Within PBE0-D3(BJ) on r2SCAN+rVV10 geometries, one Xe atom in amorphous porous organosilicate (SiCOH) with a 2:3 molar ratio of methyl groups to silicon (Si₂₇C₁₈O₄₅H₅₄ structural model) (bottleneck of one cell, d(center–nearest atom) = 2.45 Å in the unperturbed host, guest–host d_min = 2.88 Å for Xe···H) (remark: not checked against measurements; the glass is a bond-switching model; the top is approximate, as no saddle converged) is found to have a barrier to permeation (highest point of the easiest path through the glass, relative to the free gas) of -0.12 eV and a barrier to diffusion (highest point of the easiest path through the glass, relative to the lowest site) of 0.24 eV. Within rev-vdW-DF2 on r2SCAN+rVV10 geometries, one NH3 molecule in amorphous SiO₂ (densified) (at one cell's limiting aperture, a ring window of 6 Si and 6 O atoms, centered 2.05 Å from the closest atom of the undeformed glass, nearest contact H–O 1.70 Å) (remark: not checked against measurements; the glass is a bond-switching model; a lower path may be missing) is found to have a barrier to permeation (highest point of the easiest path through the glass, relative to the free gas) of 1.76 eV and a barrier to diffusion (highest point of the easiest path through the glass, relative to the lowest site) of 2.20 eV.